DFT results

formula	symmetry	case	method	remark	result
LaNi₂PC	Cmcm, #63	-	vdW-DF2	-	V/N 15.9 Å³/atom
Mg₄TaNbN₆	Cm, #8	-	optB88-vdW	-	calculated E_g (direct) 2.970 eV
YCr₂SiP	I4mm, #107	-	HSE06	not the ground state; doubtful	lowest Γ-point phonon frequency excluding acoustic modes (imaginary reported as negative) 154.5 1/cm
molybdenum phosphide (MoP)	Fm3̄m, #225	-	PBEsol	-	D(E) averaged from about 0.2 eV below to about 0.2 eV above E_F 1.210 states/eV per atom; mean carrier speed at the Fermi energy 3.892 10⁵ m/s; energy relative to the WC-type phase 702.0 meV per atom
ordered MgSb₁.₅As₀.₅	C2, #5	-	HSE06	-	ΔE_f -0.29 eV/atom
Au₃BiS₄	I4̄2m, #121	-	PBEsol	-	D(E) averaged from about 0.2 eV below to about 0.2 eV above E_F 0.608 states/eV per atom; G_H 9.12 GPa; polycrystalline Young's modulus (Hill) 26.32 GPa; c11 83.98 GPa; c12 76.04 GPa; c13 73.27 GPa
BaMgCu₂Al₂	P3̄m1, #164	-	r²SCAN-L	-	D(E) averaged from about 0.2 eV below to about 0.2 eV above E_F 0.461 states/eV per atom
WMo₂O₈	P3̄m1, #164	under biaxial strain of +3% in the (0001) plane, other dimensions fixed	HSE06	-	calculated E_gap 0.00 eV
CaMgSe2	P4/mmm	-1% biaxial strain in the (100) plane	PBEsol+D3	-	calculated E_g (direct) 1.465 eV
Ti₃Ru	Fm3̄m, #225	-	PBEsol	-	lowest Γ-point phonon frequency excluding acoustic modes (imaginary reported as negative) 173.0 1/cm
Fr2NaH3	I4/mmm	-	LDA+SOC	-	ΔE_f -0.16 eV/atom
W2IrRh5	Amm2	-	LDA	doubtful: it includes the strain energy of another functional's geometry	enthalpy of mixing ΔH_mix from the P63/mmc end members WIr₃ and WRh₃ -5.896 meV per atom